At the r2SCAN level, a neutral vacancy on the O sublattice (VO) in Mg3InGaO6 (R3m) shows a total magnetic moment change ΔM upon vacancy formation of 0.00 μB.